Within DFT (LDA), rhombohedral Ta2Mo2O11 (R-3m) (+0.75% uniaxial strain along [11-20]) (remark: doubtful) is found to have a hole conductivity effective mass (directional harmonic mean) of 2.148 m_e.

monoclinic ordered CeCl1.5Br1.5 (Pm) (-3.6% uniaxial strain along [010]) was studied in DFT (PBE), where its longest Cl bond length in the first coordination shell equals 3.647 Å and its strain averaged over the two transverse directions equals 2.380 %.

Within DFT (PBEsol), hexagonal In2GaAlS6 (P-6m2) is found to have a lowest optical phonon frequency at Γ (imaginary shown as negative) of -122.7 cm-1.

orthorhombic ScPdZn (Cmcm) was studied in AM05 (remark: doubtful: it includes the strain energy of another functional's geometry), where its heat of formation equals -0.7 eV per atom.